We ran r2SCAN+rVV10+SOC on a 2D sheet of Sn<sub>2</sub>Te<sub>3</sub> (tin telluride) (#166) (layer count 3) (remark: doubtful) and found that its cleavage energy is 0.34 J/m2.

We ran rVV10 on a 2D sheet of SrBiSe<sub>2</sub>F (#129) (layer count 2) and found that its cleavage energy is 0.61 J/m2.

We ran r2SCAN+D3(BJ) on a 2D sheet of TiSn<sub>4</sub>S<sub>5</sub>Se<sub>5</sub> (#8) (1 monolayer) and found that its cleavage energy is 0.30 J/m2.

We ran r2SCAN+D3(BJ) on a sheet of NbMoS4 (Pmmn) (1 layer) and found that its cleavage energy is 0.47 J/m2.

We ran r2SCAN+rVV10 on a 2D sheet of In<sub>2</sub>PbF<sub>4</sub> (indium lead fluoride) (#139) (layer count 3) and found that its cleavage energy is 0.47 J/m2.

We ran r2SCAN+D4 on a 2D sheet of AuF<sub>2</sub> (gold difluoride) (#64) (layer count 2) and found that its cleavage energy is 0.39 J/m2.

We ran rev-vdW-DF2 on a 2D sheet of WMoS<sub>4</sub> (tungsten molybdenum sulfide) (#7) (layer count 2) and found that its cleavage energy is 0.38 J/m2.

We ran r2SCAN+D3(BJ) on a 2D sheet of Sn<sub>2</sub>O<sub>3</sub> (tin sesquioxide) (#12) (1 monolayer) and found that its cleavage energy is 0.34 J/m2.